First-principles data

formula; symmetry; method; static εr
Cd₂At₂IO₉(IO₃); P2₁, no. 4; r²SCAN+rVV10; 15.3
SnP₂S₆; R3, no. 146; r²SCAN+rVV10; 10.0